DFT results

Compound  Symmetry  Functional  Remark  Relative energy vs. Immm ordering [meV per atom]
MgCaSr₂Cl₈  Cmmm, no. 65  HSEsol  doubtful: it includes the strain energy of another functional's geometry  -1.821